First-principles data

Formula & Theory & Remark & Upper-bound log10 k(p→∞) at 200 °C, with k in s⁻¹ & Upper-bound log10 k(p→∞) at 300 °C, with k in s⁻¹ & Upper-bound log10 k(p→∞) at 400 °C, with k in s⁻¹ \\
\hline
the gas-phase reaction AlMe2(OH) → AlMe2 + OH & a collision-limit estimate on ωB97M(2)//PBE0-D3(BJ) & not checked against measurements & -43.1 & -32.6 & -25.2 \\